dehydrated amorphous SiO2 with strained, exposed Si sites and 1.4 free OH/nm², C atom (in CH3AlCl; bonded to 3 H and Al) of reacted AlMe2Cl (split into CH3AlCl (on O) and CH3 (on Si)), coverage = 0.69/nm2 | r²SCAN ΔSCF on r²SCAN+rVV10 geometries (remark: its lab check passed, but had no case like this; one small patch, and a learned potential made the glass; the surface is metastable, as it has a lower form; other products may be lower) | binding energy Eb of the carbon 1s level with respect to the vacuum level of the surface without adsorbates (calibrated to one measured line): 290.02 eV
gaseous HfCl2(OMe)2, name: dichlorodimethoxohafnium | ωB97M-V without VV10//ωB97X-D3(BJ) | permanent dipole moment (PDM): 3.94 D